PBEsol, with HSE06's band energies run on BaPdS2 [Cmcm, orthorhombic], carriers: electrons finished: electron mobility from full matrix elements, along the best axis = 38 cm²/(V s), weighted electron mobility, the mobility times the density-of-states mass to the power 3/2 = 11 cm²/(V s), momentum relaxation time of electrons = 8 fs, size of the Seebeck coefficient with 10¹⁸ electrons per cm³, by that model = 410 μV/K, acoustic phonons' share of the electrons' resistance, to the nearest 5% = 5 %, electrons' density-of-states mass on HSE06's bands = 0.55 mₑ
PBEsol, with HSE06's band energies run on sodium tetrachloroindate [P2/c, monoclinic], carriers: electrons finished: electron mobility from full matrix elements, along the best axis = 25 cm²/(V s), weighted electron mobility, the mobility times the density-of-states mass to the power 3/2 = 9 cm²/(V s), momentum relaxation time of electrons = 7 fs, size of the Seebeck coefficient with 10¹⁸ electrons per cm³, by that model = 380 μV/K, acoustic phonons' share of the electrons' resistance, to the nearest 5% = 0.00 %, electrons' density-of-states mass on HSE06's bands = 0.52 mₑ
PBEsol, with HSE06's band energies run on Sr3CaO4 [Cmmm, orthorhombic], carriers: electrons finished: electron mobility from full matrix elements, along the best axis = 50 cm²/(V s), weighted electron mobility, the mobility times the density-of-states mass to the power 3/2 = 29 cm²/(V s), momentum relaxation time of electrons = 15 fs, size of the Seebeck coefficient with 10¹⁸ electrons per cm³, by that model = 430 μV/K, acoustic phonons' share of the electrons' resistance, to the nearest 5% = 0.00 %, electrons' density-of-states mass on HSE06's bands = 0.73 mₑ
PBEsol, with HSE06's band energies run on CdBeS2 [I-42d, tetragonal], carriers: electrons finished: electron mobility from full matrix elements, along the best axis = 240 cm²/(V s), electron mobility in the basal plane, where the crystal is tetragonal, trigonal or hexagonal = 240 cm²/(V s), electron mobility along c, where the crystal is tetragonal, trigonal or hexagonal = 200 cm²/(V s), weighted electron mobility, the mobility times the density-of-states mass to the power 3/2 = 33 cm²/(V s), momentum relaxation time of electrons = 37 fs, size of the Seebeck coefficient with 10¹⁸ electrons per cm³, by that model = 290 μV/K